Computed values

We ran ωB97X-D3(BJ) on RuF₅ + Al(C₂H₅)₃ → Ru(C₂H₅)F₄ + Al(C₂H₅)₂F (gas-phase ligand exchange) and found that its entropy of reaction at 298 K and 1 bar is 23.8 J/(mol K) and its ΔZPVE from reactants to products is 3.5 kJ mol⁻¹.